Relaxed structures from a DFT study of P on Si's site at the Si core of the 90° Shockley partial in SiC (F-43m)

They can include metastable forms and reference structures, such as a clean host or a free molecule. Learned potentials proposed many of the starting structures, and made any amorphous part.

The defect in the dipole's cell (C288PSi287, charge -1), relaxed in r2SCAN:
576
Lattice="15.0888 -15.1411 0.0158 16.9147 15.1411 -0.0209 0 0 12.3218" pbc="T T T"
Si 17.457 -12.282 0.011
C 12.052 -10.415 0.01
Si 13.833 -9.775 0.009
C 8.441 -7.883 0.016
C 13.819 -7.881 0.007
Si 15.604 -7.25 0.006
C 15.641 -5.364 0.005
C 20.924 -5.381 0.006
Si 22.696 -4.786 0.022
Si 6.601 -4.699 0.01
Si 17.426 -4.73 0.004
C 22.75 -2.901 0.024
C 27.845 -2.918 0.007
C 6.527 -2.802 0.004
C 12.191 -2.822 0.002
C 17.534 -2.843 0.001
Si 2.875 -2.196 0.011
Si 14.034 -2.2 0.004
C 2.617 -0.308 0.032
C 14.298 -0.312 0.004
Si 0.81 0.323 0.003
Si 6.056 0.363 0.017
C 16.285 2.215 -0.001
C 27.266 2.157 0.005
C 11.076 2.282 0.005
Si 18.086 2.845 -0.005
Si 29.041 2.831 -0.007
Si 12.847 2.889 0.002
C 18.158 4.738 0.001
C 23.549 4.683 0.028
C 12.862 4.752 0.006
Si 25.349 5.331 0.004
Si 14.635 5.371 0.003
Si 19.953 5.356 0.004
C 9.341 7.237 -0.002
C 14.636 7.251 0.006
C 19.969 7.256 0.002
Si 11.106 7.849 0.02
Si 16.403 7.886 0
Si 21.758 7.888 0.007
C 11.082 9.711 0.047
C 16.364 9.774 -0.004
C 21.732 9.792 -0.004
Si 12.828 10.353 0.005
Si 18.129 10.408 -0.008
C 18.031 12.299 -0.015
Si 14.47 12.907 -0.018
P 10.899 0.49 0.145
Si 23.54 2.757 0.065
Si 24.519 -2.324 0.171
C 25.056 -0.5 0.606
Si 8.798 0.5 1.171
C 26.591 -0.495 1.316
C 9.404 -2.74 1.447
C 13.051 -12.935 1.546
Si 14.812 -12.293 1.55
C 14.736 -10.405 1.548
C 20.031 -10.367 1.53
Si 16.503 -9.767 1.548
C 11.127 -7.887 1.546
C 16.488 -7.883 1.546
C 21.776 -7.884 1.538
Si 12.925 -7.251 1.549
Si 18.257 -7.246 1.543
C 12.962 -5.35 1.547
C 18.288 -5.367 1.544
C 7.548 -5.3 1.546
Si 9.364 -4.671 1.51
Si 14.769 -4.727 1.544
Si 20.061 -4.75 1.546
C 20.146 -2.868 1.54
C 14.876 -2.837 1.547
Si 11.321 -2.16 1.514
Si 16.692 -2.202 1.541
C 22.171 -0.381 1.49
C 11.74 -0.257 1.544
C 16.936 -0.316 1.526
Si 18.76 0.315 1.497
Si 30.172 0.313 1.511
C 3.262 2.23 1.533
C 13.656 2.225 1.544
C 18.964 2.203 1.529
C 8.462 2.304 1.456
Si 20.794 2.806 1.534
Si 4.983 2.906 1.516
Si 10.208 2.944 1.544
Si 15.44 2.854 1.541
C 15.501 4.74 1.543
C 20.849 4.712 1.543
C 26.243 4.666 1.539
C 10.227 4.785 1.534
Si 6.696 5.402 1.507
Si 11.997 5.378 1.547
Si 17.281 5.369 1.541
C 17.293 7.262 1.541
C 22.667 7.253 1.549
Si 13.751 7.871 1.548
Si 19.074 7.891 1.54
C 13.715 9.748 1.548
C 19.042 9.789 1.535
Si 15.464 10.394 1.536
Si 20.822 10.43 1.535
C 15.371 12.281 1.524
Si 17.109 12.931 1.523
C 16.888 14.822 1.518
Si 11.128 -9.803 1.551
Si 23.546 -7.295 1.55
Si 7.543 -7.234 1.558
C 23.541 -5.448 1.559
Si 25.29 -4.84 1.625
C 3.826 -2.811 1.555
Si 21.919 -2.27 1.553
Si 26.963 -2.331 1.554
Si 5.611 -2.147 1.567
C 5.341 -0.257 1.611
Si 3.481 0.345 1.563
Si 13.522 0.341 1.555
Si 26.265 2.728 1.552
Si 22.654 5.329 1.568
C 11.991 7.239 1.556
C 25.262 -2.997 1.715
C 24.382 2.108 1.656
Si 23.916 0.233 1.869
C 9.111 -0.278 2.873
Si 8.598 -2.118 3.02
C 29.278 -0.336 3.011
Si 21.336 0.271 3.019
Si 27.4 0.265 2.963
Si 7.583 2.943 3.017
C 7.584 4.796 3.038
C 15.715 -12.925 3.088
Si 17.464 -12.283 3.092
C 12.048 -10.422 3.088
C 17.394 -10.401 3.087
Si 13.831 -9.778 3.087
Si 19.148 -9.757 3.081
C 8.441 -7.884 3.096
C 13.819 -7.885 3.086
C 19.129 -7.887 3.083
Si 15.603 -7.252 3.085
Si 20.892 -7.272 3.08
Si 10.236 -7.23 3.083
C 15.64 -5.364 3.085
C 20.901 -5.416 3.085
C 10.255 -5.304 3.07
Si 22.666 -4.845 3.092
Si 12.075 -4.699 3.083
Si 17.426 -4.73 3.083
Si 6.653 -4.642 3.093
C 22.673 -3.02 3.089
C 27.848 -2.904 3.102
C 12.155 -2.788 3.087
C 17.531 -2.846 3.08
C 6.646 -2.671 3.09
Si 2.868 -2.198 3.088
Si 14.025 -2.19 3.087
Si 19.319 -2.22 3.078
C 2.625 -0.306 3.086
C 14.288 -0.311 3.106
C 19.544 -0.333 3.057
Si 0.822 0.325 3.07
Si 16.104 0.323 3.084
Si 10.873 0.366 3.101
C 11.025 2.246 3.068
C 16.289 2.213 3.079
C 21.659 2.158 3.096
C 27.242 2.163 3.064
C 5.827 2.35 3.066
Si 18.091 2.843 3.073
Si 29.03 2.821 3.06
Si 12.805 2.859 3.083
C 12.853 4.737 3.085
C 18.163 4.738 3.078
C 23.546 4.682 3.128
Si 25.35 5.328 3.086
Si 9.347 5.395 3.075
Si 14.628 5.365 3.083
Si 19.959 5.359 3.082
C 9.341 7.247 3.081
C 14.633 7.246 3.085
C 19.978 7.266 3.08
Si 11.11 7.845 3.103
Si 16.401 7.883 3.081
Si 21.772 7.903 3.085
C 11.091 9.697 3.129
C 16.362 9.772 3.076
C 21.763 9.829 3.075
Si 12.827 10.357 3.094
Si 18.126 10.407 3.073
C 18.027 12.297 3.064
Si 14.464 12.916 3.056
Si 6.015 0.499 3.214
Si 23.529 2.759 3.185
Si 24.353 -2.348 3.268
C 23.845 -0.515 3.731
Si 8.114 0.508 4.242
C 22.303 -0.502 4.404
C 26.733 -0.382 4.548
C 8.445 2.317 4.547
C 13.037 -12.938 4.622
Si 14.806 -12.297 4.628
C 14.732 -10.408 4.629
C 20.031 -10.364 4.629
Si 11.146 -9.779 4.63
Si 16.501 -9.77 4.627
C 11.137 -7.873 4.623
C 16.485 -7.886 4.626
C 21.778 -7.882 4.62
Si 18.254 -7.25 4.623
Si 23.547 -7.285 4.637
Si 7.543 -7.233 4.637
Si 12.93 -7.242 4.623
C 18.282 -5.374 4.624
C 23.544 -5.431 4.644
C 7.549 -5.302 4.632
C 12.964 -5.345 4.619
Si 20.055 -4.763 4.623
Si 9.364 -4.666 4.62
Si 14.769 -4.725 4.625
C 20.131 -2.891 4.621
C 3.809 -2.83 4.622
C 14.878 -2.839 4.623
C 9.401 -2.734 4.617
Si 21.901 -2.328 4.612
Si 26.958 -2.273 4.632
Si 16.692 -2.2 4.619
Si 5.577 -2.147 4.628
C 16.934 -0.316 4.62
Si 3.42 0.336 4.645
Si 13.444 0.344 4.646
Si 18.737 0.318 4.603
Si 30.152 0.31 4.57
C 3.256 2.23 4.621
C 13.644 2.224 4.623
C 18.951 2.208 4.617
Si 15.432 2.848 4.619
Si 20.775 2.821 4.621
Si 26.335 2.808 4.637
Si 4.98 2.911 4.619
Si 10.202 2.904 4.607
C 15.499 4.737 4.622
C 20.842 4.722 4.627
C 26.278 4.711 4.621
C 10.22 4.766 4.611
Si 22.647 5.341 4.648
Si 6.7 5.399 4.593
Si 11.991 5.37 4.628
Si 17.281 5.366 4.619
C 11.99 7.235 4.639
C 17.292 7.258 4.62
C 22.665 7.26 4.63
Si 13.752 7.867 4.627
Si 19.073 7.887 4.62
C 13.717 9.742 4.628
C 19.039 9.782 4.613
Si 15.464 10.396 4.616
Si 20.817 10.421 4.613
C 15.37 12.287 4.602
Si 17.11 12.932 4.601
C 16.89 14.825 4.583
Si 25.3 -4.828 4.684
C 25.277 -2.976 4.74
Si 11.292 -2.153 4.653
C 5.166 -0.282 4.679
C 11.579 -0.267 4.69
C 24.555 2.141 4.741
Si 24.986 0.259 4.954
C 7.83 -0.284 5.952
Si 21.508 0.261 6.049
Si 8.324 -2.14 6.093
C 19.631 -0.336 6.102
C 29.361 -0.339 6.126
Si 27.565 0.264 6.081
C 21.689 2.159 6.138
C 5.876 2.256 6.143
Si 7.591 2.932 6.102
C 7.582 4.787 6.127
Si 9.348 5.387 6.149
C 18.031 12.3 6.145
Si 14.47 12.908 6.143
C 15.709 -12.925 6.17
Si 17.458 -12.282 6.171
C 12.052 -10.414 6.171
C 17.394 -10.396 6.168
Si 13.832 -9.773 6.17
Si 19.147 -9.74 6.162
C 8.441 -7.882 6.177
C 13.818 -7.878 6.167
C 19.135 -7.869 6.163
Si 20.904 -7.253 6.162
Si 10.238 -7.24 6.164
Si 15.603 -7.248 6.166
C 15.639 -5.361 6.166
C 20.925 -5.381 6.167
C 10.268 -5.327 6.15
Si 22.697 -4.787 6.183
Si 6.602 -4.697 6.171
Si 12.087 -4.709 6.162
Si 17.425 -4.729 6.165
C 22.751 -2.902 6.185
C 27.845 -2.918 6.168
C 6.527 -2.803 6.165
C 12.191 -2.819 6.162
C 17.531 -2.842 6.162
Si 2.876 -2.196 6.171
Si 14.029 -2.197 6.164
Si 19.329 -2.217 6.152
C 2.618 -0.307 6.192
C 14.292 -0.312 6.165
Si 0.811 0.323 6.164
Si 16.094 0.327 6.152
Si 6.054 0.361 6.174
C 16.283 2.214 6.16
C 27.266 2.158 6.166
C 11.077 2.341 6.158
Si 18.083 2.844 6.156
Si 23.54 2.757 6.226
Si 29.041 2.832 6.154
Si 12.833 2.897 6.163
C 18.158 4.737 6.162
C 23.549 4.683 6.189
C 12.871 4.763 6.167
Si 25.35 5.332 6.165
Si 14.636 5.376 6.164
Si 19.953 5.356 6.165
C 9.341 7.24 6.159
C 14.639 7.255 6.167
C 19.969 7.256 6.163
Si 11.106 7.85 6.181
Si 16.404 7.888 6.161
Si 21.758 7.888 6.167
C 11.082 9.713 6.208
C 16.365 9.776 6.157
C 21.732 9.792 6.156
Si 12.828 10.354 6.166
Si 18.129 10.409 6.153
Si 24.52 -2.325 6.332
Si 10.918 0.493 6.305
C 25.056 -0.5 6.767
Si 8.82 0.499 7.322
C 26.591 -0.495 7.477
C 9.407 -2.735 7.61
C 8.452 2.314 7.626
C 13.052 -12.935 7.707
Si 14.813 -12.292 7.71
C 14.736 -10.404 7.709
C 20.032 -10.367 7.691
Si 11.128 -9.802 7.712
Si 16.503 -9.767 7.708
C 11.127 -7.886 7.707
C 16.488 -7.883 7.706
C 21.776 -7.884 7.699
Si 23.547 -7.296 7.713
Si 7.544 -7.232 7.719
Si 12.924 -7.248 7.71
Si 18.257 -7.246 7.704
C 18.288 -5.367 7.704
C 23.542 -5.448 7.721
C 7.549 -5.299 7.708
C 12.96 -5.346 7.711
Si 20.061 -4.75 7.707
Si 9.365 -4.664 7.671
Si 14.767 -4.724 7.706
C 20.145 -2.868 7.7
C 3.826 -2.812 7.715
C 14.873 -2.835 7.71
Si 21.919 -2.271 7.714
Si 26.964 -2.33 7.715
Si 16.69 -2.201 7.703
Si 5.612 -2.147 7.727
Si 11.334 -2.149 7.687
C 22.17 -0.381 7.65
C 16.933 -0.315 7.688
Si 3.482 0.344 7.723
Si 13.507 0.33 7.725
Si 18.758 0.315 7.658
Si 30.173 0.313 7.672
C 3.262 2.229 7.693
C 13.653 2.221 7.705
C 18.963 2.203 7.69
Si 26.265 2.729 7.713
Si 20.794 2.806 7.694
Si 4.983 2.905 7.676
Si 10.204 2.944 7.686
Si 15.434 2.852 7.702
C 15.5 4.739 7.704
C 20.849 4.712 7.704
C 26.243 4.667 7.7
C 10.224 4.792 7.701
Si 22.654 5.329 7.728
Si 6.698 5.402 7.668
Si 11.996 5.38 7.706
Si 17.28 5.369 7.702
C 11.991 7.242 7.718
C 17.293 7.262 7.702
C 22.667 7.253 7.71
Si 13.751 7.872 7.708
Si 19.074 7.891 7.701
C 13.715 9.749 7.71
C 19.042 9.789 7.696
Si 15.464 10.395 7.697
Si 20.822 10.43 7.695
C 15.371 12.281 7.684
Si 17.11 12.931 7.684
C 16.889 14.822 7.679
Si 25.29 -4.84 7.787
C 5.341 -0.257 7.771
C 11.762 -0.295 7.765
C 24.382 2.108 7.817
C 25.262 -2.997 7.876
Si 23.916 0.233 8.029
C 9.097 -0.281 9.055
Si 27.4 0.265 9.124
C 15.715 -12.925 9.25
C 12.048 -10.422 9.249
C 17.395 -10.401 9.247
Si 13.831 -9.778 9.248
Si 19.148 -9.757 9.241
C 13.82 -7.885 9.247
C 19.129 -7.887 9.243
Si 15.603 -7.252 9.246
Si 20.893 -7.272 9.241
Si 10.236 -7.23 9.244
C 15.64 -5.364 9.245
C 20.901 -5.416 9.246
C 10.255 -5.304 9.232
Si 17.426 -4.73 9.243
C 17.531 -2.846 9.241
Si 2.868 -2.198 9.249
Si 19.319 -2.221 9.238
Si 8.597 -2.113 9.181
C 2.628 -0.306 9.248
C 19.545 -0.333 9.217
C 29.279 -0.336 9.171
Si 0.824 0.325 9.231
Si 16.107 0.322 9.25
Si 21.336 0.271 9.179
C 11.021 2.24 9.225
C 16.29 2.213 9.24
C 27.242 2.163 9.225
C 5.824 2.35 9.229
Si 18.091 2.843 9.234
Si 29.03 2.821 9.221
Si 7.579 2.946 9.171
Si 12.8 2.856 9.237
C 12.852 4.735 9.245
C 18.163 4.738 9.24
C 7.582 4.798 9.204
Si 25.35 5.328 9.247
Si 9.346 5.392 9.237
Si 14.627 5.364 9.243
Si 19.959 5.359 9.244
C 9.341 7.246 9.247
C 14.632 7.246 9.246
C 19.978 7.266 9.241
Si 16.4 7.882 9.242
Si 21.772 7.903 9.245
C 16.361 9.772 9.237
C 21.763 9.829 9.236
Si 18.126 10.407 9.234
C 18.027 12.297 9.225
Si 14.464 12.916 9.216
Si 17.464 -12.284 9.253
C 8.441 -7.884 9.257
Si 22.666 -4.845 9.253
Si 12.075 -4.699 9.252
Si 6.653 -4.641 9.253
C 22.673 -3.02 9.25
C 27.848 -2.905 9.263
C 12.156 -2.79 9.267
C 6.645 -2.672 9.252
Si 14.025 -2.189 9.254
C 14.297 -0.311 9.278
Si 10.863 0.358 9.254
C 21.659 2.158 9.257
Si 23.53 2.759 9.346
C 23.546 4.682 9.289
Si 11.11 7.844 9.264
C 11.091 9.697 9.291
Si 12.827 10.356 9.255
Si 24.353 -2.348 9.429
Si 6.015 0.499 9.373
C 23.845 -0.515 9.892
Si 8.107 0.506 10.403
C 22.303 -0.502 10.565
C 26.733 -0.382 10.708
Si 30.152 0.31 10.731
C 8.439 2.316 10.708
C 16.89 14.825 10.744
C 13.037 -12.938 10.783
Si 14.806 -12.298 10.788
C 14.732 -10.408 10.789
C 20.03 -10.364 10.791
Si 11.146 -9.78 10.791
Si 16.501 -9.771 10.787
C 11.137 -7.874 10.784
C 16.485 -7.886 10.787
C 21.777 -7.881 10.782
Si 18.254 -7.25 10.784
Si 23.546 -7.285 10.799
Si 7.543 -7.235 10.798
Si 12.931 -7.245 10.785
C 12.967 -5.35 10.783
C 18.283 -5.374 10.785
C 23.543 -5.431 10.806
C 7.548 -5.303 10.793
Si 20.055 -4.763 10.784
Si 25.299 -4.828 10.845
Si 9.362 -4.671 10.782
Si 14.771 -4.727 10.787
C 20.132 -2.891 10.782
C 3.808 -2.83 10.784
C 14.882 -2.841 10.786
C 9.396 -2.74 10.781
Si 21.901 -2.327 10.773
Si 26.958 -2.273 10.793
Si 11.279 -2.164 10.827
Si 16.695 -2.201 10.781
Si 5.576 -2.149 10.787
C 5.171 -0.283 10.845
C 16.942 -0.317 10.783
Si 3.422 0.336 10.808
Si 18.742 0.317 10.765
Si 13.463 0.354 10.811
C 3.256 2.229 10.783
C 13.645 2.227 10.783
C 18.952 2.208 10.778
Si 15.437 2.85 10.779
Si 20.776 2.821 10.782
Si 26.335 2.807 10.798
Si 4.979 2.911 10.78
Si 10.192 2.891 10.75
C 15.498 4.737 10.782
C 20.842 4.723 10.788
C 26.277 4.71 10.782
C 10.222 4.752 10.779
Si 22.647 5.341 10.809
Si 6.698 5.401 10.754
Si 11.99 5.365 10.787
Si 17.281 5.367 10.78
C 11.989 7.231 10.8
C 17.292 7.258 10.781
C 22.664 7.259 10.791
Si 13.75 7.865 10.788
Si 19.072 7.886 10.781
C 13.717 9.74 10.789
C 19.038 9.782 10.774
Si 15.463 10.395 10.776
Si 20.816 10.421 10.774
C 15.37 12.286 10.763
Si 17.11 12.932 10.762
C 25.277 -2.977 10.901
C 11.554 -0.243 10.904
C 24.555 2.141 10.902
Si 24.985 0.259 11.114
C 7.85 -0.281 12.124
Si 21.509 0.261 12.211
Si 27.565 0.264 12.242
C 15.709 -12.926 12.331
C 17.394 -10.396 12.329
Si 19.146 -9.74 12.323
C 19.135 -7.869 12.324
Si 20.903 -7.252 12.323
Si 10.238 -7.243 12.325
C 10.268 -5.331 12.311
Si 12.088 -4.716 12.324
Si 19.331 -2.217 12.314
Si 8.322 -2.147 12.253
C 19.635 -0.337 12.264
C 29.361 -0.34 12.287
Si 16.103 0.327 12.312
C 21.69 2.159 12.299
C 5.878 2.257 12.306
Si 7.589 2.935 12.257
C 7.581 4.787 12.289
Si 9.346 5.385 12.309
